Simulation summary

[PBEsol+DMFT] VAu2 (Cmcm), -4.5% [100] uniaxial strain, lateral dimensions fixed: largest persistent d-electron local moment in the paramagnet = 1.917 μ_B, largest instantaneous d-electron local moment = 2.578 μ_B
[PBEsol+DMFT] SrPdO3 (P63/mmc): largest persistent d-electron local moment in the paramagnet = 0.023 μ_B, largest instantaneous d-electron local moment = 1.104 μ_B
[PBEsol+DMFT] BaCrS2 (P4/nmm), biaxially strained by -1.5% in the (001) plane: largest persistent d-electron local moment in the paramagnet = 3.705 μ_B, largest instantaneous d-electron local moment = 3.859 μ_B
[PBEsol+DMFT] HfTiNi2Si2 (Amm2), +1.5% biaxial strain in the (001) plane: largest persistent d-electron local moment in the paramagnet = 0.087 μ_B, largest instantaneous d-electron local moment = 1.624 μ_B, quasiparticle mass enhancement = 1.167
[PBEsol+DMFT] Ti2Al2C3 (C2/m): largest persistent d-electron local moment in the paramagnet = 0.083 μ_B, largest instantaneous d-electron local moment = 1.494 μ_B, quasiparticle mass enhancement = 1.064
[PBEsol+DMFT] FeGe2SeTe2 (C2/m) (remark: doubtful: the cell's symmetry or starting geometry may have kept it from a lower structure): largest persistent d-electron local moment in the paramagnet = 2.762 μ_B, largest instantaneous d-electron local moment = 2.872 μ_B
[PBEsol+DMFT] CoFe (C2/m): largest persistent d-electron local moment in the paramagnet = 0.648 μ_B, largest instantaneous d-electron local moment = 1.942 μ_B, quasiparticle mass enhancement = 1.739
[PBEsol+DMFT] Pd3Al (Fm-3m): largest persistent d-electron local moment in the paramagnet = 0.017 μ_B, largest instantaneous d-electron local moment = 0.679 μ_B, quasiparticle mass enhancement = 1.031
[PBEsol+DMFT] LaScPd2InGa (P21/m): largest persistent d-electron local moment in the paramagnet = 0.010 μ_B, largest instantaneous d-electron local moment = 0.767 μ_B, quasiparticle mass enhancement = 1.006
[PBEsol+DMFT] PbMoSe4 (P-1): largest persistent d-electron local moment in the paramagnet = 0.129 μ_B, largest instantaneous d-electron local moment = 1.754 μ_B, quasiparticle mass enhancement = 1.151
[PBEsol+DMFT] V3Si4C7 (R3m), P = 7.5 GPa: largest persistent d-electron local moment in the paramagnet = 0.200 μ_B, largest instantaneous d-electron local moment = 1.715 μ_B, quasiparticle mass enhancement = 1.171
[PBEsol+DMFT] manganese aluminum boride MAB phase, [001] axis strained uniaxially by -2%: largest persistent d-electron local moment in the paramagnet = 0.374 μ_B, largest instantaneous d-electron local moment = 1.837 μ_B, quasiparticle mass enhancement = 1.516